Calculated properties

## Mo(110) with O occupying threefold hollows at half-monolayer coverage, (2×1), band of the bend of NH bonded to two Mo and N (the higher in wavenumber of 2 such; one mode per cell) at the reacting site after the step N2H4 → NHNH2* + H* (N2H4 dissociates at a bond to H), 1.1 nm² per periodic cell
r²SCAN+rVV10 results
remark: such values missed their lab check in r2SCAN+rVV10; the product may have lower forms
harmonic frequency: 1365 cm-1
vibrational wavenumber in the harmonic approximation with hydrogen exchanged for deuterium: 1083 cm-1

## amorphous SiO₂ surface model (OH coverage = 4.1 nm⁻²), band of the antisymmetric C-H stretch of CH3 bonded to N (the 2nd highest in wavenumber of 3 such; 2 modes per cell) at the reacting site before the step O-H* + (O)2Hf(NEtMe)2* → (O)3Hf(NEtMe)* + HNEtMe (earlier: Hf(NEtMe)4 binds at O-H and loses NEtMe as HNEtMe, then the grafted group loses NEtMe as HNEtMe to another O-H), 1.5 nm² per periodic cell
r²SCAN+rVV10 results
remark: such values missed their lab check in r2SCAN+rVV10; one small patch, and a learned potential made the glass
intensity-weighted average harmonic wavenumber: 3043 cm-1
Morse-estimated fundamental ν_01: 2910 cm-1
vibrational wavenumber in the harmonic approximation with hydrogen exchanged for deuterium: 2256 cm-1

## hydroxyl-covered (0001) face of alpha-Al₂O₃ with 15.3 bridged OH groups/nm², band of the antisymmetric Al-O stretch of O bonded to two Al and Hf (mixed with the skeletal bend at Al bonded to six O; antisymmetric Al-O stretch of OH bonded to two Al; one mode per cell) at the reacting site after the step O-H* + Hf(OMe)4 → O-Hf(OMe)3* + MeOH, 1.4 nm² per periodic cell
r²SCAN+rVV10 results
remark: such values missed their lab check in r2SCAN+rVV10; the product may have lower forms; less sure, as it couples to atoms that were held
harmonic frequency: 636 cm-1
vibrational wavenumber in the harmonic approximation with hydrogen exchanged for deuterium: 626 cm-1

## aminated monoclinic HfO₂(001) with 3.8 bridging NH₂ and 3.8 bridging OH per nm², band of the bend of NH bonded to two Hf and Mo (the lower in wavenumber of 2 such; one mode per cell) at the reacting site after the step N-H* + MoO2Cl2 → N-MoO2Cl* + HCl, 1.1 nm² per periodic cell
PBEsol results
remark: such values missed their lab check in r2SCAN+rVV10; the product may have lower forms
harmonic frequency: 673 cm-1

## germanium, boron–fluorine complex (B(Ge)–Fᵢ), at the measured lattice, charge 0, Cs symmetry, local vibrational mode: the 2nd highest of 4, an asymmetric Ge-B-Ge stretch
HSE06 results
harmonic vibrational frequency (64-site supercell, single k-point): 599 cm-1

## Si(100)-(2×1), with one H on each dimer atom, band of the N-C stretch of CH2 bonded to C and N (mixed with the C-C stretch of CH3 bonded to C; the lower in wavenumber of 2 such; one mode per cell) at the reacting site after the step Si-H* + Hf(NEtMe)4 → Si-Hf(NEtMe)3* + HNEtMe, 1.2 nm² cell
rev-vdW-DF2 results
remark: the product may have lower forms
harmonic frequency: 853 cm-1

## zinc-blende InP (F-43m), Be on In's site next to a vacancy of P, charge 0, Cs symmetry, local vibrational mode: the 2nd highest of 9
RPBE at r²SCAN's lattice results
harmonic vibrational frequency (64-site supercell, single k-point): 582 cm-1

## clean (0001) facet of hexagonal La₂O₃, band of the antisymmetric La-O stretch of O bonded to three La and Mo (mixed with the La-O stretch of O bonded to La and Mo; 2 modes per cell) at the reacting site after the step MoO2Cl2 → MoO2Cl* + Cl*, 1.2 nm² per periodic cell
rev-vdW-DF2 results
remark: such values missed their lab check in r2SCAN+rVV10; the product may have lower forms; less sure, as it couples to atoms that were held
intensity-weighted average harmonic wavenumber: 479 cm-1

## Si0.5Ge0.5(100), with OH on each dimer's Si and H on its Ge, on alternate sides of the row, band of the symmetric Hf-Cl stretch of Cl bonded to Hf (one mode per cell) at the reacting site after the step O-H* + HfCl4 → O-HfCl3* + HCl, 1.2 nm² cell
r²SCAN+rVV10 results
remark: one random arrangement of the alloy; the product may have lower forms
harmonic frequency: 368 cm-1
vibrational wavenumber in the harmonic approximation with hydrogen exchanged for deuterium: 365 cm-1

## amorphous InGaZnO₄ surface model (OH coverage = 6.9 nm⁻²), band of the antisymmetric Zn-O stretch of O bonded to Hf and two Zn (one mode per cell) at the reacting site before the step O-H* + O-HfCl3* → (O)2HfCl2* + HCl (earlier: HfCl4 binds at O-H and loses Cl as HCl), 1.2 nm² per periodic cell
r²SCAN+rVV10 results
remark: such values missed their lab check in r2SCAN+rVV10; one small patch, and a learned potential made the glass; less sure, as it couples to atoms that were held
harmonic frequency: 449 cm-1
vibrational wavenumber in the harmonic approximation with hydrogen exchanged for deuterium: 446 cm-1

## 4H-SiC(0001), with one OH on each top Si atom, band of the umbrella of CH3 bonded to N (mixed with the antisymmetric deformation of CH3 bonded to N; 6 modes per cell) at the reacting site after the step O-H* + Hf(NMe2)4 → O-Hf(NMe2)3* + HNMe2, 1.0 nm² cell
r²SCAN+rVV10 results
remark: an idealized termination; the product may have lower forms
intensity-weighted average harmonic wavenumber: 1442 cm-1
vibrational wavenumber in the harmonic approximation with hydrogen exchanged for deuterium: 1076 cm-1

## gallium phosphide, nitrogen–vacancy complex (N(P)–V(Ga)), charge -1, C3v symmetry, local vibrational mode: the highest of 2, 2-fold degenerate
r2SCAN results
remark: the cell may be too small
harmonic vibrational frequency: 630 cm-1
harmonic vibrational frequency (64-site supercell, single k-point): 652 cm-1
ν̃_harm (¹⁴N → ¹⁵N at the defect's N): 610 cm-1

## HfZrO4 (Pc), C on O's site next to N on O's site, polar orthorhombic phase, Hf and Zr in alternate (001) planes, charge +3, at a 4-fold site of O and a 3-fold site of O, C1 symmetry, local vibrational mode: the 3rd highest of 3
r2SCAN results
remark: its lab check passed, but had no case like this; the structure may be metastable in r2SCAN; may lie within the host's longitudinal optical band
harmonic vibrational frequency: 821 cm-1
ν̃_harm (¹⁴N → ¹⁵N at the defect's N): 811 cm-1
harmonic vibrational wavenumber after ¹²C → ¹³C isotopic substitution of the defect's C: 819 cm-1
harmonic vibrational frequency with ¹⁸O substituted for ¹⁶O at an O site 1.37 Å from the defect C atom: 802 cm-1

## 2H-molybdenum disulphide, fluorine–nitrogen complex (F(S)–N(S)), 2H polytype, at the measured lattice, charge 0, C3v symmetry, local vibrational mode: the highest of 3
RPBE results
harmonic vibrational frequency: 585 cm-1

## Ru(0001), with a quarter layer of O in hcp hollows (2×2), band of the antisymmetric C-H stretch of CH3 bonded to Ru (2 modes per cell) at the reacting site after the step InMe3 → InMe2* + Me*, 1.0 nm² cell
r²SCAN+rVV10 results
remark: such values missed their lab check in r2SCAN+rVV10; the product may have lower forms
intensity-weighted average harmonic wavenumber: 3045 cm-1
Morse-estimated fundamental ν_01: 2912 cm-1
vibrational wavenumber in the harmonic approximation with hydrogen exchanged for deuterium: 2252 cm-1

## gallium arsenide, nitrogen–vacancy complex (N(As)–V(As)), charge +1, C1 symmetry, local vibrational mode: the highest of 3, mainly a stretch of Ga-N
r2SCAN results
remark: the cell may be too small
harmonic vibrational frequency: 522 cm-1
harmonic vibrational frequency (64-site supercell, single k-point): 533 cm-1
ν̃_harm (¹⁴N → ¹⁵N at the defect's N): 506 cm-1

## β-Si3N4(0001) with 6.0 NH2 and 6.0 NH per nm², loss peak (mostly the C-H stretch of CH2 bonded to C and N) in the infrared difference spectrum (after less before, reacting groups only, field normal to the surface, 20 cm-1 line width) of the step N-Hf(NH2)(NEtMe)2* + NH3 → N-Hf(NH2)2(NEtMe)* + HNEtMe (earlier: Hf(NEtMe)4 binds at N-H and loses NEtMe as HNEtMe, then NH3 replaces the grafted group's NEtMe with NH2, releasing HNEtMe), 1.5 nm² cell
r²SCAN+rVV10 results
remark: such values missed their lab check in r2SCAN+rVV10; the product may have lower forms
harmonic frequency: 3019 cm-1

## MgO(100), clean surface, band of the symmetric C-H stretch of CH3 bonded to Mg and Si (one mode per cell) at the reacting site after the step SiMe3(NMe2) → SiMe3* + NMe2*, 1.4 nm² per periodic cell
r²SCAN+rVV10 results
remark: such values missed their lab check in r2SCAN+rVV10; the product may have lower forms
harmonic frequency: 2995 cm-1
Morse-estimated fundamental ν_01: 2867 cm-1
vibrational wavenumber in the harmonic approximation with hydrogen exchanged for deuterium: 2153 cm-1

## 2H-WSe2 (P63/mmc), N on Se's site next to Ta on W's site, 2H polytype, at the measured lattice, charge 0, Cs symmetry, local vibrational mode: the 3rd highest of 4
RPBE results
harmonic vibrational frequency: 544 cm-1

## alpha-quartz germania, fluorine–silicon complex (F(O)–Si(Ge)), charge +1, C1 symmetry, local vibrational mode: the 3rd highest of 9
PBEsol at r²SCAN's lattice results
remark: its lab check passed, but had no case like this; may lie within the host's longitudinal optical band
harmonic vibrational frequency: 996 cm-1

## W(110), with half a layer of O in threefold hollows (2×1), band of the symmetric N-C stretch of CH3 bonded to N (one mode per cell) at the reacting site after the step SiMe3(NMe2) → SiMe3* + NMe2*, 1.1 nm² cell
r²SCAN+rVV10 results
remark: such values missed their lab check in r2SCAN+rVV10; the product may have lower forms
harmonic frequency: 918 cm-1

## hafnium silicate (I4₁/amd, tetragonal), phosphorus–vacancy complex (P(Si)–V(Si)), charge 0, C1 symmetry, local vibrational mode: the 2nd highest of 2
HSE06 at r²SCAN's lattice results
remark: its lab check passed, but had no case like this; may lie within the host's longitudinal optical band
harmonic vibrational frequency: 1152 cm-1

## C (Fd-3m), Sn on C's site next to interstitial H, charge +1, nearly C3v symmetry, local vibrational mode: the highest of 2, mainly a stretch of C-H
RPBE at r²SCAN's lattice results
harmonic vibrational frequency: 3175 cm-1

## bixbyite In2O3 (Ia-3), C on O's site next to F on O's site, charge +1, C1 symmetry, local vibrational mode: the highest of 3, mainly a stretch of In-C
PBEsol at r²SCAN's lattice results
remark: its lab check passed, but had no case like this
harmonic vibrational frequency: 743 cm-1